Computed values

Within r2SCAN, triclinic RbLi₂BiBrCl₅ (space group P1) is found to have a computed VBM–CBM gap of 4.2 eV.